DFT results

Formula & Symmetry & Functional & Highest polar longitudinal optical phonon frequency [cm⁻¹] \\
\hline
Ag2AlBSe4 & I-4 & r2SCAN meta-GGA & 554 \\